At the scalar-relativistic CCSD(T) level, a single gas-phase pair of neutral S and Xe atoms (lowest-energy state found, with respect to the isolated atoms) (remark: not checked against measurements) shows an E_int at R = 0.4 Å of 2862.8 eV, an E_int at R = 0.45 Å of 2085.1 eV, an E_int at R = 0.5 Å of 1569.0 eV, an E_int at R = 0.6 Å of 936.3 eV, an E_int at R = 0.7 Å of 566.9 eV and an E_int at R = 0.8 Å of 360.9 eV. At the scalar-relativistic CCSD(T) level, a single gas-phase pair of neutral H and Cu atoms (lowest-energy state found, with respect to the isolated atoms) (remark: not checked against measurements) shows an E_int at R = 1.2 Å of -2.087 eV.